When SnPbTi₂O₆ (I4mm, tetragonal) is calculated with RPA@r2SCAN, the ΔH_mix relative to PbTiO₃ (P4mm) and SnTiO₃ (P4mm) is -6.257 meV/atom.